DFT results

Compound	Case	Method	Remark	Reaction threshold energy from thermochemistry at 0 K [eV]
dissociative electron attachment to gas-phase GeS yielding S⁻ and Ge	-	r2SCAN-D4//ωB97X-D3(BJ)	not checked against measurements; an atom's spin-orbit lowering may be too small	3.57
gas-phase DEA reaction GeCl₃(NCO) + e⁻ → GeCl₂(NCO) + Cl⁻	-	B2GP-PLYP-D3(BJ)//ωB97X-D3(BJ)	not checked against measurements	0.33
gas-phase dissociative ionization e⁻ + SiH2Ph → SiH2⁺ + Ph + 2 e⁻	-	B2GP-PLYP-D3(BJ)//ωB97X-D3(BJ)	not checked against measurements	12.24
gas-phase ion-pair formation e⁻ + InMe2(OAc) → InMe2⁺ + OAc⁻ + e⁻	-	ωB97M-V//ωB97X-D3(BJ)	not checked against measurements	7.24
the gas-phase dissociative electron attachment e⁻ + GeMe3(OiPr) → GeMe2(OiPr) + CH3⁻	-	ωB97M-V//ωB97X-D3(BJ)	not checked against measurements	3.36
gas-phase dissociative ionization e⁻ + BMe(PH3) → B(PH3) + CH3⁺ + 2 e⁻	-	PBE0-D3(BJ)//ωB97X-D3(BJ)	not checked against measurements; a ground state's spin is unsure	13.89
gas-phase DEA reaction ZrHF + e⁻ → ZrH + F⁻	-	PBE0-D3(BJ)//ωB97X-D3(BJ)	not checked against measurements; a ground state's spin is unsure	3.38
the gas-phase dissociative electron attachment e⁻ + CoCl2(NH2) → CoCl(NH2) + Cl⁻	-	B2GP-PLYP-D3(BJ)//ωB97X-D3(BJ)	not checked against measurements; an electronic state is unsure	-1.66
the gas-phase dissociative electron attachment e⁻ + CF3CH2OH → CF3 + CH2OH⁻	parent molecule: 2,2,2-trifluoroethanol	CCSD(T)//ωB97X-D3(BJ)	not checked against measurements	4.31
gas-phase ion-pair formation e⁻ + PH2(OtBu) → PH(OtBu)⁺ + H⁻ + e⁻	-	CCSD(T)//ωB97X-D3(BJ)	not checked against measurements	9.88
gas-phase DEA reaction SiHI₂ + e⁻ → SiI₂ + H⁻	-	PBE0-D3(BJ)//ωB97X-D3(BJ)	not checked against measurements	1.57
gas-phase DEA reaction MoO₂(NH₂)₂ + e⁻ → MoO(NH₂)₂ + O⁻	-	CCSD(T)//ωB97X-D3(BJ)	not checked against measurements; some of this molecule's thresholds have a large triples correction; a ground state's spin is unsure	5.33
reaction Mo(NH₂)₂(g) + e⁻ → Mo(NH₂)(g) + NH₂⁻(g)	-	ωB97M-V//ωB97X-D3(BJ)	not checked against measurements; a structure keeps a stray imaginary mode	2.93
gas-phase DEA channel AlH(CH=CH2) + e⁻ → AlH⁻ + C₂H₃	-	CCSD(T)//ωB97X-D3(BJ)	not checked against measurements	2.09
electron-impact cracking of RuH(PF₃)₂ gas to RuH(PF₃)⁺ + PF₃ + 2e⁻	-	PBE0-D3(BJ)//ωB97X-D3(BJ)	not checked against measurements	9.48
gas-phase electron-impact dissociative ionization CHClBrI + e⁻ → H⁺ + CClBrI + 2e⁻	-	B2GP-PLYP-D3(BJ)//ωB97X-D3(BJ)	this method's mean absolute error is over its lab check's limit	17.41
electron-induced heterolytic cleavage CHBrI → CHI⁺ + Br⁻ in the gas phase	-	B2GP-PLYP-D3(BJ)//ωB97X-D3(BJ)	not checked against measurements	8.33
gas-phase dissociative ionization e⁻ + Al(OEt)3 → Al(OEt)2⁺ (rearranged) + OEt + 2 e⁻	-	PBE0-D3(BJ)//ωB97X-D3(BJ)	not checked against measurements; a structure keeps a stray imaginary mode	11.27
gas-phase DEA reaction SnCl₄(PH₃) + e⁻ → SnCl₃(PH₃) + Cl⁻	-	PBE0-D3(BJ)//ωB97X-D3(BJ)	not checked against measurements	-0.16
the gas-phase dissociative electron attachment e⁻ + As(OMe)3 → As(OMe)2⁻ + OCH3	-	ωB97M-V//ωB97X-D3(BJ)	not checked against measurements	2.31
gas-phase ion-pair formation e⁻ + SrCp2 → SrCp⁺ + Cp⁻ + e⁻	-	r2SCAN-D4//ωB97X-D3(BJ)	not checked against measurements	6.82
gas-phase dissociative ionization e⁻ + InH(OMe)2 → InH(OMe) + OCH3⁺ (rearranged) + 2 e⁻	-	r2SCAN-D4//ωB97X-D3(BJ)	not checked against measurements	10.29
electron-induced heterolytic cleavage SnO(OH)₂ → Sn(OH)₂⁺ + O⁻ in the gas phase	-	PBE0-D3(BJ)//ωB97X-D3(BJ)	not checked against measurements	10.27
the gas-phase ion-pair formation e⁻ + α-terpinene → C10H15⁺ (SMILES C[C](C)C1=CC=C(C)CC1) + H⁻ + e⁻	parent molecule: 1-isopropyl-4-methyl-1,3-cyclohexadiene	B2GP-PLYP-D3(BJ)//ωB97X-D3(BJ)	not checked against measurements	8.71
gas-phase dissociative ionization e⁻ + GeCpMe3 → GeCpMe2⁺ + CH3 + 2 e⁻	-	r2SCAN-D4//ωB97X-D3(BJ)	not checked against measurements	8.87
gas-phase electron-impact dissociative ionization CFClI₂ + e⁻ → I⁺ + CFClI + 2e⁻	-	PBE0-D3(BJ)//ωB97X-D3(BJ)	-	12.11
gas-phase DEA reaction BaI₂ + e⁻ → BaI + I⁻	-	r2SCAN-D4//ωB97X-D3(BJ)	not checked against measurements	0.83
gas-phase electron-impact dissociative ionization e + SnH₂I₂ → SnHI₂⁺ + H + 2e	-	CCSD(T)//ωB97X-D3(BJ)	not checked against measurements	10.48
reaction Rh(CO)₃(NO)(g) + e⁻ → Rh(CO)₂(NO)⁻(g) + CO(g)	-	r2SCAN-D4//ωB97X-D3(BJ)	not checked against measurements; the double hybrid and the other functionals disagree	-0.89
gas-phase dissociative electron attachment e⁻ + SiMe3(OCH2CF3) → SiMe3⁻ + OCH2CF3	-	r2SCAN-D4//ωB97X-D3(BJ)	not checked against measurements	4.14
the gas-phase dissociative electron attachment e⁻ + TeCl(OiPr) → TeCl⁻ + OiPr	-	CCSD(T)//ωB97X-D3(BJ)	not checked against measurements	0.09
gas-phase dissociative ionization e⁻ + P(iPr)Cl2 → P(iPr)Cl + Cl⁺ + 2 e⁻	-	r2SCAN-D4//ωB97X-D3(BJ)	not checked against measurements	16.45